intermediate II of the aqueous-phase cleavage of Si–N in Si(CH3)2(NH2)–NHSiH3 (SiCN cluster) by HF2⁻ together with NH4⁺, 3 further explicit waters, etchant at 1 mol/L, its parts already together, associative path; at this point: adduct
functional: B3LYP-D4/C-PCM
Si–N distance to the leaving group: 1.869 Å
new-bond length d(Si–F): 1.736 Å
angle between the newly formed bond and the leaving-group bond: 88 degrees